Be<sub>2</sub>SSe (P-4m2, #115), (100)-plane biaxial strain: -1% by SCAN => computed minimum direct energy gap 3.077 eV